First-principles data

PBE0-D3(BJ) predicts that gaseous [Li(NMe2)]2 has a μ of 0.01 D, a highest occupied molecular orbital (HOMO) energy of -4.97 eV, a calculated frontier orbital energy gap of 4.38 eV, an E_ZPE of 429.7 kJ/mol, a standard entropy S° at 298 K of 417 J/(mol K) and a harmonic vibrational frequency of the most intense IR band of 2900 cm^-1.
scalar-relativistic r2SCAN predicts that a neutral Y atom interacting with a neutral Sn atom in vacuum (μ < 0 if Sn is δ−, lowest-energy electronic solution found) has a dipole moment at a separation of 1.3 Å of -6.67 D, a dipole moment at a separation of 1.4 Å of -6.40 D, a dipole moment at a separation of 1.5 Å of -2.70 D, a dipole moment at a separation of 1.6 Å of -2.58 D, a dipole moment at a separation of 1.8 Å of -2.21 D and a dipole moment at a separation of 2 Å of -2.80 D.
scalar-relativistic r2SCAN gives an isolated pair of neutral Pd and Tl atoms (lowest electronic state found, positive if the Tl end is positive) a dipole moment at a separation of 1.5 Å of 1.17 D, a dipole moment at a separation of 1.6 Å of 1.16 D, a dipole moment at a separation of 1.8 Å of 0.96 D, a dipole moment at a separation of 2 Å of 0.77 D, a dipole moment at a separation of 2.2 Å of 0.85 D and a dipole moment at a separation of 2.4 Å of 1.09 D.
PBE0-D3(BJ) gives gaseous GeMe3(hfac) (hfac: hexafluoroacetylacetonato) a μ of 3.44 D, a highest occupied molecular orbital (HOMO) energy of -7.80 eV, a calculated frontier orbital energy gap of 5.37 eV, an E_ZPE of 465.7 kJ/mol, a standard entropy S° at 298 K of 617 J/(mol K) and a harmonic vibrational frequency of the most intense IR band of 1292 cm^-1.
PBE0-D3(BJ) predicts that gaseous Ag(thd) (thd: 2,2,6,6-tetramethyl-3,5-heptanedionato) has a μ of 1.64 D, a highest occupied molecular orbital (HOMO) energy of -6.19 eV, a calculated frontier orbital energy gap of 3.98 eV, an E_ZPE of 739.0 kJ/mol, a standard entropy S° at 298 K of 538 J/(mol K) and a harmonic vibrational frequency of the most intense IR band of 1637 cm^-1.
scalar-relativistic r2SCAN gives a neutral Cu atom interacting with a neutral Pt atom in vacuum (μ < 0 if Pt is δ−, lowest-energy electronic solution found) a dipole moment at a separation of 0.35 Å of -2.33 D, a dipole moment at a separation of 0.4 Å of -1.84 D, a dipole moment at a separation of 0.45 Å of -0.73 D, a dipole moment at a separation of 0.5 Å of 1.24 D, a dipole moment at a separation of 0.6 Å of 1.86 D and a dipole moment at a separation of 0.7 Å of 2.10 D.
PBE0-D3(BJ) predicts that gaseous cyclo[C(CH2CH3)(SiH3)CHCHCHCH] has a molecular dipole moment of 0.60 D, a highest occupied molecular orbital energy of -6.45 eV, a calculated HOMO-LUMO gap (E_LUMO − E_HOMO) of 5.72 eV, a ZPVE of 432.8 kJ/mol and a standard entropy S° at 298 K of 384 J/(mol K).
PBE0-D3(BJ) predicts that gaseous InI2 has a μ of 1.86 D, a highest occupied molecular orbital (HOMO) energy of -6.52 eV, a calculated frontier orbital energy gap of 2.24 eV, an E_ZPE of 2.4 kJ/mol, a standard entropy S° at 298 K of 348 J/(mol K) and a harmonic vibrational frequency of the most intense IR band of 202 cm^-1.
ωB97M-V without VV10//ωB97X-D3(BJ) gives gaseous SiMe3(StBu) (name: (tert-butanethiolato)trimethylsilane) a dipole moment μ of 1.58 D.
PBE0-D3(BJ) predicts that gaseous ZrCl3(O2CH) has a μ of 2.96 D, a highest occupied molecular orbital (HOMO) energy of -9.28 eV, a calculated frontier orbital energy gap of 6.61 eV, an E_ZPE of 72.2 kJ/mol, a standard entropy S° at 298 K of 418 J/(mol K) and a harmonic vibrational frequency of the most intense IR band of 1599 cm^-1.
PBE0-D3(BJ) gives gaseous YCp2(NCO) a μ of 4.67 D, a highest occupied molecular orbital (HOMO) energy of -6.73 eV, a calculated frontier orbital energy gap of 5.07 eV, an E_ZPE of 473.9 kJ/mol, a standard entropy S° at 298 K of 502 J/(mol K) and a harmonic vibrational frequency of the most intense IR band of 2316 cm^-1.
PBE0-D3(BJ) gives gaseous BCl2(OPh) a μ of 2.17 D, a highest occupied molecular orbital (HOMO) energy of -7.41 eV, a calculated frontier orbital energy gap of 6.64 eV, an E_ZPE of 269.0 kJ/mol, a standard entropy S° at 298 K of 402 J/(mol K) and a harmonic vibrational frequency of the most intense IR band of 1382 cm^-1.
ωB97X-D3(BJ) predicts that gaseous BCl2CH2CHCH2 has a μ of 1.27 D.
ωB97X-D3(BJ) predicts that gaseous RhH(SiH3)Cl(CO) has a μ of 2.98 D.
PBE0-D3(BJ) predicts that gaseous NiHBr has a μ of 2.13 D, a highest occupied molecular orbital (HOMO) energy of -8.11 eV, a calculated frontier orbital energy gap of 3.92 eV, an E_ZPE of 15.4 kJ/mol, a standard entropy S° at 298 K of 280 J/(mol K) and a harmonic vibrational frequency of the most intense IR band of 1939 cm^-1.
scalar-relativistic r2SCAN predicts that a neutral Kr atom interacting with a neutral Bi atom in vacuum (μ < 0 if Bi is δ−, lowest-energy electronic solution found) has a dipole moment at a separation of 2.4 Å of -2.78 D, a dipole moment at a separation of 2.6 Å of -2.17 D, a dipole moment at a separation of 2.8 Å of -1.64 D, a dipole moment at a separation of 3 Å of -1.20 D, a dipole moment at a separation of 3.25 Å of -0.78 D and a dipole moment at a separation of 3.5 Å of -0.49 D.
scalar-relativistic r2SCAN gives a neutral Ni atom interacting with a neutral I atom in vacuum (μ < 0 if I is δ−, lowest-energy electronic solution found) a dipole moment at a separation of 2.2 Å of -3.46 D.
ωB97M-V without VV10//ωB97X-D3(BJ) gives gaseous Pd(hfac)2 (name: bis(hexafluoroacetylacetonato)palladium) a dipole moment μ of 0.00 D.
rev-vdW-DF2 predicts that gaseous Al(C11H24N3)3 (C11H24N3 has SMILES CCN(CC)C(=NC(C)C)[N-]C(C)C) (from the crystal with space group C2/c, 2 formula units per primitive cell, hypothetical packing copied from the In analogue) has a μ of 0.03 D and a ⟨Al–N⟩ of 2.040 angstrom.
ωB97M-V without VV10//ωB97X-D3(BJ) predicts that gaseous InCl2I (name: dichloroiodoindium) has a dipole moment μ of 1.33 D.
scalar-relativistic r2SCAN predicts that a neutral Cr atom interacting with a neutral As atom in vacuum (μ < 0 if As is δ−, lowest-energy electronic solution found) has a dipole moment at a separation of 0.6 Å of -0.83 D, a dipole moment at a separation of 0.7 Å of -0.30 D, a dipole moment at a separation of 0.8 Å of 0.52 D, a dipole moment at a separation of 0.9 Å of 0.83 D, a dipole moment at a separation of 1 Å of 0.17 D and a dipole moment at a separation of 1.1 Å of 0.58 D.
ωB97M-V without VV10//ωB97X-D3(BJ) gives gaseous Si(SH)4 (name: tetrakis(sulfanyl)silane) a dipole moment μ of 0.01 D.
ωB97M-V without VV10//ωB97X-D3(BJ) gives gaseous ZrCl(OH) (name: chloro(hydroxo)zirconium) (remark: a ground state's spin is unsure) a dipole moment μ of 2.88 D.
ωB97M-V without VV10//ωB97X-D3(BJ) predicts that gaseous SiH3(NEtMe) (name: (ethylmethylamino)silane) has a dipole moment μ of 1.14 D.
ωB97M-V without VV10//ωB97X-D3(BJ) predicts that gaseous GeH3(SMe) (name: (methanethiolato)germane) has a dipole moment μ of 1.39 D.
scalar-relativistic r2SCAN gives a neutral Na atom interacting with a neutral Mn atom in vacuum (μ < 0 if Mn is δ−, lowest-energy electronic solution found) a dipole moment at a separation of 1 Å of -2.08 D, a dipole moment at a separation of 1.1 Å of -2.61 D, a dipole moment at a separation of 1.2 Å of -3.18 D, a dipole moment at a separation of 1.3 Å of -3.33 D, a dipole moment at a separation of 1.4 Å of -2.99 D and a dipole moment at a separation of 1.5 Å of -2.66 D.
ωB97X-D3(BJ) gives gaseous Si(CH3)3(OSiH2OSiH2OSiH2N(CH3)2) a μ of 1.37 D.
ωB97X-D3(BJ) gives gaseous MoH2(CH3O)Cp a μ of 1.55 D.
ωB97M-V without VV10//ωB97X-D3(BJ) predicts that gaseous n-C3F7OCH3 (name: heptafluoropropyl methyl ether) has a dipole moment μ of 2.87 D and a mean static electronic polarizability ⟨α⟩ of 9.16 Å³.
ωB97M-V without VV10//ωB97X-D3(BJ) predicts that gaseous ZrCp(NH2) (name: amido(cyclopentadienyl)zirconium) has a dipole moment μ of 0.25 D.
ωB97M-V without VV10//ωB97X-D3(BJ) predicts that gaseous CuCl(vtms) (name: chloro(vinyltrimethylsilane)copper) has a dipole moment μ of 6.24 D.
PBE0-D3(BJ) predicts that gaseous Ti(MeCp)(NEtMe)3 has a μ of 0.31 D, a highest occupied molecular orbital (HOMO) energy of -5.57 eV, a calculated frontier orbital energy gap of 4.90 eV, an E_ZPE of 1166.1 kJ/mol, a standard entropy S° at 298 K of 683 J/(mol K) and a harmonic vibrational frequency of the most intense IR band of 2978 cm^-1.